F/H-terminated AlN(10-10) (one F per surface Al, one H per surface N), etch step *NH + HI(g) → I (on 1 Al) + *NH-H (HI splitting its H-I bond), in-plane cell area of 0.93 nm² by rev-vdW-DF2//r2SCAN+rVV10 (remark: not checked against measurements) → E(TS) − E(adsorbed reactants) 2.39 eV, barrier height relative to the separated reactants 2.01 eV, E_a (reverse) 0.14 eV, overall energy barrier (largest rise from any state to a later one) 2.39 eV